Task: estimate the r²SCAN result for bismuth-doped silicon (Fd-3m) with a substitutional dopant concentration of 2.3×10²⁰ cm⁻³ (0.463 at.%) (periodic array of neutral dopants, at the undoped r2SCAN lattice, no spin-orbit coupling) (remark: not checked against measurements).
Answer: root-mean-square matrix element for electron scattering by dopants, multiplied by the cell volume, at wavevector transfer 0.39 Å⁻¹ and 0.00 eV from the band edge 74 eV Å³

Q: What does r²SCAN give for Si3Ge (P-4m2) with C on 2.08% of the Ge sites (2.5×10²⁰ cm⁻³) (ordered alloy, periodic array of neutral dopants, at the undoped r2SCAN lattice, no spin-orbit coupling) (remark: not checked against measurements)?
A: The root-mean-square matrix element for electron scattering by dopants, multiplied by the cell volume, at wavevector transfer 0.38 Å⁻¹ and 0.18 eV from the band edge is 97 eV Å³.